First-principles data

## amorphous InGaZnO4 of low density (5.53 g/cm³), random O atom, defect-free
r²SCAN with half a core hole results
remark: such values missed their lab check; a learned potential made the glass
mean O K-edge absorption onset over 32 sites (cross-section threshold 0.25 Mb, 1 eV broadening, calibrated to the measured ZnO peak): 531.92 eV
32-site minimum of the O K-shell photoabsorption threshold E$_{th}$ (0.25 Mb crossing, 1 eV smearing, calibrated to the experimental ZnO peak position): 531.24 eV
highest O K-edge XAS onset energy among 32 sites (at a cross section of 0.25 Mb, broadened by 1 eV, aligned to the experimental ZnO peak): 532.79 eV
variability (1 SD) of the O K-edge absorption threshold across 32 sites: 0.47 eV
O K-edge absorption onset averaged over the 4 sites bonded to 2 In and 1 Ga (0.25 Mb threshold, 1 eV broadening, calibrated to the measured ZnO peak): 531.79 eV
⟨E$_{onset}$⟩ of the O K edge (mean of 3 sites coordinated to 2 In + 1 Ga + 1 Zn, σ$_{abs}$ = 0.25 Mb, broadening 1 eV, aligned to exp. ZnO peak): 532.03 eV